Simulation summary

ferroelectric LiNbO$_3$, +1% biaxial strain in the (0001) plane, other dimensions held by HSE06 hybrid DFT → computed electronic band gap 5.02 eV [lab value: unstrained LiNbO3 (R3c): optical gap = 3.8 eV (single crystal, approximate, absorption edge at 330 nm)]
Rb$_2$SeO$_2$F$_4$ in I4/m, no. 87, on the lattice of Rb2TeO2F4 by DFT (PBEsol) → low-frequency dielectric constant 6.7
ordered In$_{0.6}$Ga$_{0.2}$Al$_{0.2}$P in Cm, no. 8, at 2 GPa by r2SCAN meta-GGA → lowest Γ-point phonon frequency excluding acoustic modes (imaginary reported as negative) 63.48 1/cm, mean electronic dielectric constant ε$_∞$ 8.948, directionally averaged long-wavelength refractive index 2.991
VTe$_2$ in P-3m1, no. 164 by DFT-LDA (remark: doubtful) → formation energy per atom -0.33 eV/atom
Mg4SbPN6 in Cm by AFQMC → cohesive energy per atom 4.272 eV/atom
MgLu$_2$HfO$_6$ in R-3, no. 148 by PET-OMAD-S+D3(BJ) (machine-learned potential) (remark: without LO-TO splitting) → highest-frequency Γ mode without LO–TO splitting 662 1/cm
ordered Zr$_{0.5}$Ti$_{0.5}$Zn$_5$ in C2/m, no. 12 by PET-OMat-S (machine-learned potential) → formation energy per atom -0.16 eV/atom
Ir$_4$NiSi$_2$ in R-3m, no. 166, +4.5% biaxial strain in the (0001) plane, other dimensions held by r2SCAN meta-GGA → lowest Γ-point phonon frequency excluding acoustic modes (imaginary reported as negative) 83.15 1/cm